Simulation summary

r²SCAN+rVV10//rev-vdW-DF2 run on SiH3SiHSiH3 adsorbed on Co/Si-terminated CoSi(100) precovered with 2.6 acac per nm², 1.56 nm² cell, acac: acetylacetonate (remark: the same calculation in rev-vdW-DF2 missed its lab check on clean surfaces; the slab's lower magnetic state isn't used) finished: ΔEf [SiH4(g)/H2(g) reference] = -1.54 eV
HSE06 (partly with r²SCAN force constants) + T-matrix and Boltzmann transport run on silicon, molybdenum at a substitutional site (Mo_Si), net charge -1, 1 unpaired e⁻, 1E20 defects/cc, free-carrier scattering omitted (remark: the same calculation in r2SCAN missed its lab check on dopants that give free carriers; leaves out scattering by the defect's spin or reorientation; from a small supercell, whose images affect the defect strongly; the force constants are rough) finished: average rate of phonon scattering by defects at 1 THz from bond-stiffness changes alone = 0.14 ns⁻¹, average rate of phonon scattering by defects at 1.5 THz from bond-stiffness changes alone = 0.68 ns⁻¹, average rate of phonon scattering by defects at 2 THz from bond-stiffness changes alone = 2.2 ns⁻¹, average rate of phonon scattering by defects at 3 THz from bond-stiffness changes alone = 22 ns⁻¹, average rate of phonon scattering by defects at 4 THz from bond-stiffness changes alone = 160 ns⁻¹, average rate of phonon scattering by defects at 6 THz from bond-stiffness changes alone = 93 ns⁻¹
ωB97M-V//ωB97X-D3(BJ) run on the gas-phase dissociation Co(EtCp)(OH)⁺ → Co(OH) + EtCp⁺ (remark: not checked against measurements; a ground state's spin is unsure; spin-contaminated) finished: ΔE_diss(0 K) = 3.63 eV
DFT (r2SCAN) run on Si dangling bond back-bonded to three O atoms near the interface of SiO2 on Si0.75Ge0.25(110) strained to Si, 4.3 Å into the amorphous SiO2 from interface 2, total charge 0, reaction: Si-H + HF → Si-F + H2 (remark: one path at one site in one model; the products have a lower arrangement; only H's modes are counted; not checked against measurements) finished: ZPE correction to the forward barrier (H) = -0.132 eV, zero-point energy correction to the forward activation energy, with deuterium = -0.093 eV, ΔZPE of the reverse barrier with hydrogen = 0.031 eV, zero-point vibrational energy correction to the reverse activation barrier, deuterium isotope = 0.022 eV, zero-point energy correction to the reaction energy, with hydrogen = -0.163 eV, ZPE correction to the reaction energy (D) = -0.115 eV
DFT (PBEsol) run on isolated Co adatom on Zr(0001) (remark: functionals disagree on its spin) finished: d_min(adatom–Zr) at the saddle point of the lowest-energy hopping path = 2.34 Å, elevation above the unadsorbed surface's outermost atom at the activated state of the easiest hop = 1.61 Å, size of the adatom's Hirshfeld spin moment at the activated state of the easiest hop = 0.00 μB
HSE06 on r²SCAN geometries run on amorphous mixed oxide of indium, gallium and zinc in the atomic proportions 1:3:6, O atom (bonded to 4 Zn; 3.93 Å from the defect) at interstitial H (charge -1; as a hydroxyl; nearest metals Zn at 2.3 Å, Zn at 2.4 Å, Ga at 2.6 Å, Zn at 2.6 Å and In at 3.0 Å) (remark: such values missed their lab check; a learned potential made the glass; metals trap two of the electrons, and in HSE06 such forms are almost never as stable as charge +1; includes a lasting rearrangement of the glass; the sign means little, as η is near 1) finished: ¹⁷O C_Q = -1.63 MHz
ωB97M-V/C-PCM//B3LYP-D4 run on the aqueous cleavage of the Sn-O bond of Sn(CH3)(OH)2-OSn(OH)2CH3 (a cluster model of a tin-oxo resist) by HF with H3O⁺, 3 further explicit waters, etchant at 1 mol/L, its parts already together, a path on which the metal first binds the new group (remark: this method missed its lab check; includes the metal's uptake of water; the metal may hold too few waters; forms with a further bridge, which can be much lower, were left out) finished: ΔG of the reactant complex vs. separated reactants (25 °C) = -77.2 kJ mol⁻¹, G(intermediate) − G(separated reactants) at 25 °C (bond intact, new non-aqua ligand on the metal) = -117.5 kJ mol⁻¹, ΔG‡ of the second TS (Sn–O scission with H transfer, 25 °C) measured from the separated reactants = -80.9 kJ mol⁻¹, free energy of the product complex with respect to the isolated reactants at 25 °C = -98.7 kJ mol⁻¹
RPBE//r²SCAN+rVV10 run on initially clean GaAs(110) after adsorption of 3.0 Cl atoms per nm², reaction HCl(g) → Cl(surface) + 1/2 H2(g), lateral cell area of 1.35 nm² (remark: r2SCAN+rVV10 missed its lab check on metals; a rebuilt layer, which a real surface needn't reach) finished: mean ΔE_rxn from zero up to this coverage = -0.66 eV
DD-r²SCAN run on gallium(III) nitride, calcium–phosphorus complex (Ca_Ga–P_N), total magnetic moment 1 μB for q = +2 and 0 μB for q = +1, metastable configuration at q = +1 (remark: it has rearranged away from the named sites; one charge is never the lowest (negative U); such values missed their lab check) finished: reorganisation energy λ for q = +2, starting at the q = +1 equilibrium geometry = 0.72 eV, Huang–Rhys factor for lattice relaxation after the charge-state change +1 → +2, evaluated in charge state +2 = 24, effective vibrational energy ħΩ of the charge +2 state along the +2/+1 configuration coordinate = 26 meV, reorganisation energy λ for q = +1, starting at the q = +2 equilibrium geometry = 0.79 eV, Huang–Rhys factor for lattice relaxation after the charge-state change +2 → +1, evaluated in charge state +1 = 26, effective vibrational energy ħΩ of the charge +1 state along the +2/+1 configuration coordinate = 27 meV
RPBE run on a Si dangling bond (backed by three N) near the interface of Si3N4 on GaN(1-100), 4.5 Å into the amorphous Si3N4 from interface 1, total charge 0, reaction: Si• + H2 → Si-H + H (remark: one path at one site in one model; not checked against measurements) finished: ΔE(∞), reactants and products each at infinite separation = 1.02 eV
HSE06 on r²SCAN+rVV10 geometries run on HfO2 with the monoclinic P21/c structure and dual cation substitution by Mg (6.25%) and Nb (12.5%), no applied stress, one SQS realization with cell contents Hf26Nb4Mg2O64 (remark: not checked against measurements) finished: total energy relative to the ferroelectric orthorhombic phase (Pca21) = -81.8 meV per formula unit
RPBE on r²SCAN geometries run on Pd2Si (P-62m), dissolved Mn, rich limits set by the pure elements or spontaneous vacancies, ignoring other compounds (remark: the same calculation in r2SCAN missed its lab check) finished: Q (V_Pd mechanism, equilibrium, Pd-rich, from the most stable site) = 3.91 eV, equilibrium activation energy for diffusion by the Pd vacancy mechanism, relative to its most stable site (Si-rich limit) = 1.42 eV